HSE06 gives Mg6TiO8 (space group Fm-3m, #225) a lattice thermal conductivity along the a axis at 300 K from the Boltzmann transport equation with HSE06 of 11.57 W m⁻¹ K⁻¹, a lattice thermal conductivity κb at 300 K from HSE06 BTE calculations of 11.57 W m⁻¹ K⁻¹, a lattice thermal conductivity along the c axis at 300 K (BTE, HSE06) of 11.57 W m⁻¹ K⁻¹, a thermal-conductivity-weighted median phonon mean free path at 300 K from HSE06 BTE calculations of 40.8 nm, an isotropic average of κl at 300 K in the absence of isotopic disorder (HSE06 Boltzmann transport calculation) of 11.82 W m⁻¹ K⁻¹ and a four-phonon scattering fraction for heat-carrying phonons at 300 K (BTE, HSE06) of 4.4 %.

HSE06 gives BaPbAl4O8 (space group P2_1, #4) a lattice thermal conductivity along the a axis at 300 K from the Boltzmann transport equation with HSE06 of 1.92 W m⁻¹ K⁻¹, a lattice thermal conductivity κb at 300 K from HSE06 BTE calculations of 1.50 W m⁻¹ K⁻¹, a lattice thermal conductivity along the c axis at 300 K (BTE, HSE06) of 1.59 W m⁻¹ K⁻¹, a thermal-conductivity-weighted median phonon mean free path at 300 K from HSE06 BTE calculations of 1.8 nm, an isotropic average of κl at 300 K in the absence of isotopic disorder (HSE06 Boltzmann transport calculation) of 1.67 W m⁻¹ K⁻¹ and a four-phonon scattering fraction for heat-carrying phonons at 300 K (BTE, HSE06) of 15.4 %.

HSE06 gives α-TeO2 (space group P41212) a lattice thermal conductivity along the a axis at 300 K from the Boltzmann transport equation with HSE06 of 3.11 W m⁻¹ K⁻¹, a lattice thermal conductivity κb at 300 K from HSE06 BTE calculations of 3.11 W m⁻¹ K⁻¹, a lattice thermal conductivity along the c axis at 300 K (BTE, HSE06) of 3.26 W m⁻¹ K⁻¹, a thermal-conductivity-weighted median phonon mean free path at 300 K from HSE06 BTE calculations of 19.4 nm, an isotropic average of κl at 300 K in the absence of isotopic disorder (HSE06 Boltzmann transport calculation) of 3.17 W m⁻¹ K⁻¹ and a four-phonon scattering fraction for heat-carrying phonons at 300 K (BTE, HSE06) of 8.0 %. In the lab, TeO2 (P41212) shows a thermal conductivity of 3 W/(m K) (paratellurite, in the basal plane) and a thermal conductivity of 3 W/(m K) (paratellurite, single crystal).

HSE06 gives Gd2HfO5 (space group Cmcm) (remark: without scattering by spins) a lattice thermal conductivity along the a axis at 300 K from the Boltzmann transport equation with HSE06 of 10.18 W m⁻¹ K⁻¹, a lattice thermal conductivity κb at 300 K from HSE06 BTE calculations of 7.15 W m⁻¹ K⁻¹, a lattice thermal conductivity along the c axis at 300 K (BTE, HSE06) of 11.83 W m⁻¹ K⁻¹, an isotropic average of κl at 300 K in the absence of isotopic disorder (HSE06 Boltzmann transport calculation) of 9.76 W m⁻¹ K⁻¹ and a HSE06 BTE lattice thermal conductivity κL in the best-conducting direction at 300 K of 11.83 W m⁻¹ K⁻¹.

HSE06 predicts that Zn2SnSiN4 (space group Pmn2_1, #31) has a lattice thermal conductivity along the a axis at 300 K from the Boltzmann transport equation with HSE06 of 41.56 W m⁻¹ K⁻¹, a lattice thermal conductivity κb at 300 K from HSE06 BTE calculations of 34.42 W m⁻¹ K⁻¹, a lattice thermal conductivity along the c axis at 300 K (BTE, HSE06) of 43.23 W m⁻¹ K⁻¹, a thermal-conductivity-weighted median phonon mean free path at 300 K from HSE06 BTE calculations of 386.8 nm, an isotropic average of κl at 300 K in the absence of isotopic disorder (HSE06 Boltzmann transport calculation) of 43.15 W m⁻¹ K⁻¹ and a four-phonon scattering fraction for heat-carrying phonons at 300 K (BTE, HSE06) of 4.0 %.

HSE06 predicts that LaZnAlP2O (space group P6_3mc, #186) has a lattice thermal conductivity along the a axis at 300 K from the Boltzmann transport equation with HSE06 of 10.86 W m⁻¹ K⁻¹, a lattice thermal conductivity κb at 300 K from HSE06 BTE calculations of 10.86 W m⁻¹ K⁻¹, a lattice thermal conductivity along the c axis at 300 K (BTE, HSE06) of 6.52 W m⁻¹ K⁻¹, a thermal-conductivity-weighted median phonon mean free path at 300 K from HSE06 BTE calculations of 97.0 nm, an isotropic average of κl at 300 K in the absence of isotopic disorder (HSE06 Boltzmann transport calculation) of 9.53 W m⁻¹ K⁻¹ and a four-phonon scattering fraction for heat-carrying phonons at 300 K (BTE, HSE06) of 5.4 %.

HSE06 gives Ca2SnO4 (space group Pbam) a lattice thermal conductivity along the a axis at 300 K from the Boltzmann transport equation with HSE06 of 7.97 W m⁻¹ K⁻¹, a lattice thermal conductivity κb at 300 K from HSE06 BTE calculations of 8.21 W m⁻¹ K⁻¹, a lattice thermal conductivity along the c axis at 300 K (BTE, HSE06) of 15.85 W m⁻¹ K⁻¹, a thermal-conductivity-weighted median phonon mean free path at 300 K from HSE06 BTE calculations of 30.9 nm, an isotropic average of κl at 300 K in the absence of isotopic disorder (HSE06 Boltzmann transport calculation) of 10.83 W m⁻¹ K⁻¹ and a four-phonon scattering fraction for heat-carrying phonons at 300 K (BTE, HSE06) of 6.0 %.

HSE06 predicts that wolframite nickel tungsten oxide (remark: without scattering by spins) has a lattice thermal conductivity along the a axis at 300 K from the Boltzmann transport equation with HSE06 of 7.14 W m⁻¹ K⁻¹, a lattice thermal conductivity κb at 300 K from HSE06 BTE calculations of 5.68 W m⁻¹ K⁻¹, a lattice thermal conductivity along the c axis at 300 K (BTE, HSE06) of 10.50 W m⁻¹ K⁻¹, an isotropic average of κl at 300 K in the absence of isotopic disorder (HSE06 Boltzmann transport calculation) of 7.83 W m⁻¹ K⁻¹ and a HSE06 BTE lattice thermal conductivity κL in the best-conducting direction at 300 K of 10.50 W m⁻¹ K⁻¹.

HSE06 gives β-Ga2O3 (space group C2/m) a lattice thermal conductivity along the a axis at 300 K from the Boltzmann transport equation with HSE06 of 12.63 W m⁻¹ K⁻¹, a lattice thermal conductivity κb at 300 K from HSE06 BTE calculations of 20.82 W m⁻¹ K⁻¹, a lattice thermal conductivity along the c axis at 300 K (BTE, HSE06) of 15.71 W m⁻¹ K⁻¹, a thermal-conductivity-weighted median phonon mean free path at 300 K from HSE06 BTE calculations of 67.6 nm, an isotropic average of κl at 300 K in the absence of isotopic disorder (HSE06 Boltzmann transport calculation) of 16.60 W m⁻¹ K⁻¹ and a four-phonon scattering fraction for heat-carrying phonons at 300 K (BTE, HSE06) of 5.1 %. Measurements on Ga2O3 (C2/m) find a thermal conductivity of 21 W/(m K) (β).

HSE06 predicts that TlCuCd2Sb2Se2S4 (space group I-4, #82) has a lattice thermal conductivity along the a axis at 300 K from the Boltzmann transport equation with HSE06 of 0.26 W m⁻¹ K⁻¹, a lattice thermal conductivity κb at 300 K from HSE06 BTE calculations of 0.26 W m⁻¹ K⁻¹, a lattice thermal conductivity along the c axis at 300 K (BTE, HSE06) of 0.31 W m⁻¹ K⁻¹, a thermal-conductivity-weighted median phonon mean free path at 300 K from HSE06 BTE calculations of 1.8 nm, an isotropic average of κl at 300 K in the absence of isotopic disorder (HSE06 Boltzmann transport calculation) of 0.27 W m⁻¹ K⁻¹ and a four-phonon scattering fraction for heat-carrying phonons at 300 K (BTE, HSE06) of 21.9 %.

HSE06 predicts that boron subarsenide (space group R-3m, #166) has a lattice thermal conductivity along the a axis at 300 K from the Boltzmann transport equation with HSE06 of 163.52 W m⁻¹ K⁻¹, a lattice thermal conductivity κb at 300 K from HSE06 BTE calculations of 163.52 W m⁻¹ K⁻¹, a lattice thermal conductivity along the c axis at 300 K (BTE, HSE06) of 132.71 W m⁻¹ K⁻¹, a thermal-conductivity-weighted median phonon mean free path at 300 K from HSE06 BTE calculations of 637.2 nm, an isotropic average of κl at 300 K in the absence of isotopic disorder (HSE06 Boltzmann transport calculation) of 166.17 W m⁻¹ K⁻¹ and a four-phonon scattering fraction for heat-carrying phonons at 300 K (BTE, HSE06) of 1.1 %. In the lab, it shows a thermal conductivity of 1.2 W/(cm K) (rhombohedral) and a thermal conductivity of 1.2 W/(cm K), or 120 W/(m K) (single crystal, 298 K).

HSE06 gives MgBeS2 (space group Pca2_1, #29) a lattice thermal conductivity along the a axis at 300 K from the Boltzmann transport equation with HSE06 of 15.49 W m⁻¹ K⁻¹, a lattice thermal conductivity κb at 300 K from HSE06 BTE calculations of 18.58 W m⁻¹ K⁻¹, a lattice thermal conductivity along the c axis at 300 K (BTE, HSE06) of 15.94 W m⁻¹ K⁻¹, a thermal-conductivity-weighted median phonon mean free path at 300 K from HSE06 BTE calculations of 128.4 nm, an isotropic average of κl at 300 K in the absence of isotopic disorder (HSE06 Boltzmann transport calculation) of 17.18 W m⁻¹ K⁻¹ and a four-phonon scattering fraction for heat-carrying phonons at 300 K (BTE, HSE06) of 5.4 %.

HSE06 predicts that AuSbS2 (space group P2_1/c, #14) has a lattice thermal conductivity along the a axis at 300 K from the Boltzmann transport equation with HSE06 of 0.59 W m⁻¹ K⁻¹, a lattice thermal conductivity κb at 300 K from HSE06 BTE calculations of 0.52 W m⁻¹ K⁻¹, a lattice thermal conductivity along the c axis at 300 K (BTE, HSE06) of 0.90 W m⁻¹ K⁻¹, a thermal-conductivity-weighted median phonon mean free path at 300 K from HSE06 BTE calculations of 8.2 nm, an isotropic average of κl at 300 K in the absence of isotopic disorder (HSE06 Boltzmann transport calculation) of 0.71 W m⁻¹ K⁻¹ and a four-phonon scattering fraction for heat-carrying phonons at 300 K (BTE, HSE06) of 19.0 %.

HSE06 predicts that Cs2RbGaOS2 (space group P2_1/c, #14) has a lattice thermal conductivity along the a axis at 300 K from the Boltzmann transport equation with HSE06 of 0.37 W m⁻¹ K⁻¹, a lattice thermal conductivity κb at 300 K from HSE06 BTE calculations of 0.33 W m⁻¹ K⁻¹, a lattice thermal conductivity along the c axis at 300 K (BTE, HSE06) of 0.37 W m⁻¹ K⁻¹, a thermal-conductivity-weighted median phonon mean free path at 300 K from HSE06 BTE calculations of 7.6 nm, an isotropic average of κl at 300 K in the absence of isotopic disorder (HSE06 Boltzmann transport calculation) of 0.36 W m⁻¹ K⁻¹ and a four-phonon scattering fraction for heat-carrying phonons at 300 K (BTE, HSE06) of 14.7 %.

HSE06 predicts that AlV3O6F2 (space group C2/m, #12) (remark: without scattering by spins) has a lattice thermal conductivity along the a axis at 300 K from the Boltzmann transport equation with HSE06 of 23.33 W m⁻¹ K⁻¹, a lattice thermal conductivity κb at 300 K from HSE06 BTE calculations of 25.25 W m⁻¹ K⁻¹, a lattice thermal conductivity along the c axis at 300 K (BTE, HSE06) of 34.44 W m⁻¹ K⁻¹, an isotropic average of κl at 300 K in the absence of isotopic disorder (HSE06 Boltzmann transport calculation) of 25.33 W m⁻¹ K⁻¹ and a HSE06 BTE lattice thermal conductivity κL in the best-conducting direction at 300 K of 34.44 W m⁻¹ K⁻¹.

HSE06 predicts that ZnAl2SnN4 (space group Pc, #7) has a lattice thermal conductivity along the a axis at 300 K from the Boltzmann transport equation with HSE06 of 57.37 W m⁻¹ K⁻¹, a lattice thermal conductivity κb at 300 K from HSE06 BTE calculations of 54.53 W m⁻¹ K⁻¹, a lattice thermal conductivity along the c axis at 300 K (BTE, HSE06) of 57.13 W m⁻¹ K⁻¹, a thermal-conductivity-weighted median phonon mean free path at 300 K from HSE06 BTE calculations of 719.6 nm, an isotropic average of κl at 300 K in the absence of isotopic disorder (HSE06 Boltzmann transport calculation) of 59.41 W m⁻¹ K⁻¹ and a four-phonon scattering fraction for heat-carrying phonons at 300 K (BTE, HSE06) of 3.1 %.

HSE06 predicts that BaSn(BO3)2 (space group R-3, #148) has a lattice thermal conductivity along the a axis at 300 K from the Boltzmann transport equation with HSE06 of 5.53 W m⁻¹ K⁻¹, a lattice thermal conductivity κb at 300 K from HSE06 BTE calculations of 5.53 W m⁻¹ K⁻¹, a lattice thermal conductivity along the c axis at 300 K (BTE, HSE06) of 2.77 W m⁻¹ K⁻¹, a thermal-conductivity-weighted median phonon mean free path at 300 K from HSE06 BTE calculations of 28.3 nm, an isotropic average of κl at 300 K in the absence of isotopic disorder (HSE06 Boltzmann transport calculation) of 4.66 W m⁻¹ K⁻¹ and a four-phonon scattering fraction for heat-carrying phonons at 300 K (BTE, HSE06) of 13.8 %. When it is measured, the thermal conductivity is 5.4 W/(m K) (commercial low-temperature co-fired ceramic).

HSE06 gives cesium metatantalate (space group C2/m, #12) a lattice thermal conductivity along the a axis at 300 K from the Boltzmann transport equation with HSE06 of 1.27 W m⁻¹ K⁻¹, a lattice thermal conductivity κb at 300 K from HSE06 BTE calculations of 1.53 W m⁻¹ K⁻¹, a lattice thermal conductivity along the c axis at 300 K (BTE, HSE06) of 0.77 W m⁻¹ K⁻¹, a thermal-conductivity-weighted median phonon mean free path at 300 K from HSE06 BTE calculations of 5.6 nm, an isotropic average of κl at 300 K in the absence of isotopic disorder (HSE06 Boltzmann transport calculation) of 1.19 W m⁻¹ K⁻¹ and a four-phonon scattering fraction for heat-carrying phonons at 300 K (BTE, HSE06) of 9.9 %.

HSE06 gives Zn2BeO3 (space group Imm2, #44) a lattice thermal conductivity along the a axis at 300 K from the Boltzmann transport equation with HSE06 of 23.38 W m⁻¹ K⁻¹, a lattice thermal conductivity κb at 300 K from HSE06 BTE calculations of 23.08 W m⁻¹ K⁻¹, a lattice thermal conductivity along the c axis at 300 K (BTE, HSE06) of 20.31 W m⁻¹ K⁻¹, a thermal-conductivity-weighted median phonon mean free path at 300 K from HSE06 BTE calculations of 74.4 nm, an isotropic average of κl at 300 K in the absence of isotopic disorder (HSE06 Boltzmann transport calculation) of 24.15 W m⁻¹ K⁻¹ and a four-phonon scattering fraction for heat-carrying phonons at 300 K (BTE, HSE06) of 5.2 %.

HSE06 gives BaLu2O4 (space group Cmcm, #63) a lattice thermal conductivity along the a axis at 300 K from the Boltzmann transport equation with HSE06 of 9.27 W m⁻¹ K⁻¹, a lattice thermal conductivity κb at 300 K from HSE06 BTE calculations of 5.96 W m⁻¹ K⁻¹, a lattice thermal conductivity along the c axis at 300 K (BTE, HSE06) of 5.62 W m⁻¹ K⁻¹, a thermal-conductivity-weighted median phonon mean free path at 300 K from HSE06 BTE calculations of 24.8 nm, an isotropic average of κl at 300 K in the absence of isotopic disorder (HSE06 Boltzmann transport calculation) of 6.96 W m⁻¹ K⁻¹ and a four-phonon scattering fraction for heat-carrying phonons at 300 K (BTE, HSE06) of 7.0 %.

HSE06 predicts that HfZr3O8 (space group P1) has a lattice thermal conductivity along the a axis at 300 K from the Boltzmann transport equation with HSE06 of 7.78 W m⁻¹ K⁻¹, a lattice thermal conductivity κb at 300 K from HSE06 BTE calculations of 8.82 W m⁻¹ K⁻¹, a lattice thermal conductivity along the c axis at 300 K (BTE, HSE06) of 7.59 W m⁻¹ K⁻¹, a thermal-conductivity-weighted median phonon mean free path at 300 K from HSE06 BTE calculations of 42.3 nm, an isotropic average of κl at 300 K in the absence of isotopic disorder (HSE06 Boltzmann transport calculation) of 8.11 W m⁻¹ K⁻¹ and a four-phonon scattering fraction for heat-carrying phonons at 300 K (BTE, HSE06) of 3.0 %.